Within r2SCAN meta-GGA, a (103) slab of PrRh₂Si₂ (space group I4/mmm) is found to have a WF of 3.87 eV.

The (001) surface of Pt6Cu5Ge (space group Cmmm) was studied in r2SCAN meta-GGA, where its WF equals 4.63 eV.

A (001) slab of TiW₄ (space group C2/m) was studied in r2SCAN meta-GGA, where its WF equals 3.91 eV.

A (101) slab of As₂CuGd (space group P4/nmm) was studied in r2SCAN meta-GGA, where its WF equals 4.53 eV.

Within r2SCAN meta-GGA, the (112) surface of TiIrGe (space group Pnma) is found to have a WF of 4.64 eV.

Within r2SCAN meta-GGA, a (001) slab of Pd₂Si₂Sr (space group I4/mmm) is found to have a WF of 1.62 eV.

A (001) slab of MoPt2-type Ni₂V (no spin) was studied in r2SCAN meta-GGA, where its WF equals 4.92 eV.

Within r2SCAN meta-GGA, a (110) slab of antiperovskite AlCEr₃ is found to have a WF of 2.39 eV.

A (112̄2) slab of Ge₃Ti₃V₂ (space group P6₃/mcm) was studied in r2SCAN meta-GGA, where its WF equals 4.17 eV.

Within r2SCAN meta-GGA, a (001) slab of Cd₈LiNi₄ (space group I4/mmm) (no spin) is found to have a WF of 3.79 eV.

Within r2SCAN meta-GGA, a (221) slab of L12 Al₃Hf (space group Pm3̄m) is found to have a WF of 4.21 eV.

The (411) surface of V (space group Im-3m) was studied in r2SCAN meta-GGA, where its WF equals 3.81 eV. Experimentally, V (Im-3m) has a work function of 4.44 eV (contact potential).

Within r2SCAN meta-GGA, the (001) surface of Ti3ZnB4 (space group Pmmm) is found to have a WF of 4.20 eV.

A (101) slab of L10 AgAu (space group P4/mmm) was studied in r2SCAN meta-GGA, where its WF equals 4.75 eV.

A (110) slab of Fe₂SiV (space group Fm3̄m) was studied in r2SCAN meta-GGA, where its WF equals 4.63 eV.

Within r2SCAN meta-GGA, a (213̄1) slab of Ga₃Lu₅ (space group P6₃/mcm) is found to have a WF of 3.64 eV.